When a vacuum-separated ZrO2 (001) slab containing 6 cation planes and constructed from the non-centrosymmetric orthorhombic structure (space group Pca2_1) (polarization along the c axis, 1×2 cell, 2 added OH⁻ ions on the positive face and 2 added H⁺ ions on the negative face, 1 La_Zr with 1 F_O in the 53 Å² cell, dopants in the outer cation layer of the positive polar surface) is calculated with r2SCAN+rVV10 (remark: not checked against measurements), the mean effective coordination number of La is 5.2, the mean bond length of La is 2.405 Å, the mean Bader charge of La is 2.19 e, the mean number of cations bound to F is 2, the mean bond length of F is 2.370 Å and the mean Bader charge of F is -0.80 e.
When the gas-phase reaction between Sn(CH3)4 and atomic F yielding Sn(CH2)(CH3)3 and HF by abstraction is calculated with CCSD(T)//ωB97X-D3(BJ), the reaction enthalpy at 298 K is -138.7 kJ/mol.